r2SCAN+U gives Li$_{2}$SrUF$_{8}$ in I-4, #82 an E above hull of 5 meV/atom and a theoretical density of 5.13 g/cm3.